DFT results

Task: estimate the rVV10 result for Ge$_4$SOSeTe (Pm).
Answer: V/N 24.0 Å³/atom

Task: estimate the DFT (PBEsol) result for In$_6$AgNi$_3$ (P3m1) (-1.2% equibiaxial strain in (11$\bar{2}$0)).
Answer: V/N 18.1 Å³/atom

Task: estimate the PBE+rVV10L result for ZrZnP (P-62m) (+2.4% uniaxial strain along [0001]).
Answer: V/N 16.2 Å³/atom

Q: What does MACE-MPA-0 (machine-learned potential) give for ZnCd$_3$Se$_4$ (Cm)?
A: The V/N is 28.5 Å³/atom.

Task: estimate the r2SCAN meta-GGA result for InGa4Sb5 (R3m).
Answer: V/N 30.2 Å³/atom

Q: What does DFT (PBEsol) give for Ca2OF2 (Cmmm) (at 4.5 GPa)?
A: The V/N is 13.3 Å³/atom.

Task: estimate the DFT (PBEsol) result for SnSi7 (P3m1) (+2% biaxial strain in the (0001) plane).
Answer: V/N 22.3 Å³/atom

Task: estimate the r2SCAN meta-GGA result for Ti$_3$HfSi$_4$ (Pmmm) (+1.5% equibiaxial strain in (001)).
Answer: V/N 15.4 Å³/atom